{"formula": "cubic In₂O₃ (space group Ia-3) in which Bi replaces 3.12% of the In atoms (9.5×10²⁰ cm⁻³)", "case": "neutral impurity under periodic boundary conditions, site surrounded by 6 O, site-symmetry group -3, cell held at the undoped r2SCAN lattice, without spin-orbit coupling", "xc": "TASK on r²SCAN geometries", "remark": "not checked against measurements; another form is close in energy, and other methods may prefer it", "theoretical gap between occupied and unoccupied bands of the doped supercell at the sampled k-points [eV]": 1.894}
{"formula": "Ir atom inserted into amorphous Al₂SiO₅", "case": "defect charge 0, ensemble average over cells", "xc": "PBEsol on r²SCAN geometries", "remark": "not checked against measurements; a learned potential made the glass", "diffusion barrier for 10 Å of travel starting at the global-minimum site [eV]": 2.10}
{"formula": "Si-N bond breaking by 2 HF (aqueous, Si3N4 cluster model Si(NHSiH₃)F₂-NHSiH₃)", "case": "microsolvated by 3 additional H2O, c(preassociated etchant) = 1 mol/L, competing associative path, not the lowest path found", "xc": "PBE0-D3(BJ)/SMD//B3LYP-D4", "remark": "this method missed its lab check; rough, as a constrained structure stands in for a saddle; ωB97M-V's Si-N barriers are far below those from measured etch rates", "Gibbs free energy of activation ΔG‡ at 25 °C for the greatest climb from the reactants or any previously reached minimum [kJ mol⁻¹]": 45.7}
{"formula": "SiO₂(101) surface (α-cristobalite) bearing 4.9 OH/nm² as single silanols", "case": "reaction O-Ni(acac)* + H2O → O-Ni(OH)* + Hacac (co-reactant's ligand exchange; following O-H* + Ni(acac)2 → O-Ni(acac)* + Hacac; the grafted Ni is bonded to one O and one OH of the surface), 1.63 nm² supercell", "xc": "transition-state theory on r²SCAN+rVV10", "remark": "this method missed its lab check on barriers; the products lie above the transition state; the saddle may be that of another motion", "log₁₀ of the rate of crossing the barrier from the gas, per free site, in s⁻¹, at p = 1 Torr and T = 200 °C": -7.5, "log₁₀ of the rate of crossing the barrier from the gas, per free site, in s⁻¹, at p = 1 Torr and T = 300 °C": -5.9, "log₁₀ of the rate of crossing the barrier from the gas, per free site, in s⁻¹, at p = 1 Torr and T = 400 °C": -4.6, "log10[k(100 °C)/s⁻¹], starting from the adsorbed state": -10.6, "log10[k(200 °C)/s⁻¹], starting from the adsorbed state": -5.7, "log10[k(300 °C)/s⁻¹], starting from the adsorbed state": -2.4}
{"formula": "zirconia (ZrO₂)", "sg": "P2₁/c", "case": "baddeleyite-type, a < b < c setting, β = 99°, relaxed (pure) shear on the (110)[001] slip system", "xc": "RPBE", "remark": "the same calculation in r2SCAN missed its lab check", "τ_ideal (true shear stress, first peak) [GPa]": 5.15}
{"formula": "RhSi", "sg": "Pnma", "case": "Ag migration by the vacancy mechanism, on Si's site, paired with a vacancy of Si, axes b < a < c", "xc": "RPBE on r²SCAN geometries", "remark": "the same calculation in r2SCAN missed its lab check", "Q at fixed vacancy concentration [eV]": 0.36}
{"formula": "the reaction AlH(CH3)2* → AlH(CH3)* + CH3* on Al-terminated RuAl(100) precovered with 11.2 CO per nm²", "case": "1.07 nm² cell", "xc": "optB88-vdW//rev-vdW-DF2", "remark": "the same calculation in rev-vdW-DF2 missed its lab check on clean surfaces' barriers; the layer rearranges into a higher form than its reference, and a lower one may exist; an adsorbed state may be short-lived; the barrier may be too low, as DFT didn't follow the whole path", "E_a,rev (from separately adsorbed products) [eV]": 1.18}
{"formula": "hydroxyl-terminated hexagonal La₂O₃(0001) with a surface OH density of 10.0 nm⁻²", "case": "band of the bend of OH bonded to three La (the higher in wavenumber of 2 such; one mode per cell) at the reacting site before the step O-H* + SiMe3(NMe2) → O-SiMe3* + HNMe2, 1.2 nm² surface cell", "xc": "r²SCAN+rVV10", "remark": "such values missed their lab check in r2SCAN+rVV10; one of several forms of this termination", "ν̃_harm [1/cm]": 517}
{"formula": "c-indium oxide", "case": "Nᵢ defect, charge +2, spin 1/2, about C1 symmetry, nucleus: In with 5 O at 2.09 to 2.23 Å and 1 N at 2.29 Å, 2.29 Å from the atom with the most spin", "xc": "r²SCAN on HSE06 geometries", "remark": "the isotropic part lacks core polarization", "¹¹⁵In isotropic hyperfine constant [MHz]": 33.3, "anisotropic ¹¹⁵In hyperfine interaction constant b (A∥ = a + 2b) [MHz]": 2.31}
{"formula": "amorphous ternary oxide containing indium and gallium in a mole ratio of 2 to 1", "case": "O atom (neighbours Ga at 1.94 Å (which has 5 O), In at 2.13 Å (6 O), In at 2.23 Å (6 O), In at 2.27 Å (6 O)), non-defective cell, melt-quench realization 3, spectrum broadened by 1 eV, photon energies calibrated using the experimental ZnO peak", "xc": "r²SCAN with a full core hole", "remark": "not checked against measurements; a learned potential made the glass", "O K-edge absorption cross section at the 1st of 2 peaks [Mb]": 1.32, "O K-edge absorption cross section at the 2nd of 2 peaks [Mb]": 0.55}
{"formula": "diamond(100)-(2×1) with each dimer atom capped by one H, plus 2.0 nm⁻² adsorbed HF", "case": "1.01 nm² supercell", "xc": "r²SCAN+rVV10", "remark": "a rebuilt layer, which a real surface needn't reach", "avg. Bader partial charge prior to modification, surface C binding 1 added F [e]": 0.01, "avg. Bader partial charge, surface C carrying 1 added F, after modification [e]": 0.45, "⟨d(C–C)⟩ of the intact back bonds before modification for surface C bonded to 1 of the added F atoms [angstrom]": 1.566, "d_bb(C–C), mean over intact back bonds, after modification, surface C bonded to 1 added F [angstrom]": 1.562}
{"formula": "adsorbate-free Cu(100) surface", "case": "ordered monolayer of the carboxylic acid C13H10O2 (R-COOH → RCOO* + ½ H2, R = biphenyl-4-yl), areal density 4.51 nm⁻², 2-molecule supercell", "xc": "optB88-vdW on rev-vdW-DF2 geometries", "remark": "not checked against measurements", "monolayer formation energy per molecule from the uncoated substrate and the vapor (negative values favorable) [eV]": -1.98}